{"compound": "BaSrS12", "space_group": "C2", "method": "TPSS", "remark": "doubtful: it includes the strain energy of another functional's geometry", "energy of mixing from BaS6 and SrS6 in the C2/c structure [meV/atom]": -0.291}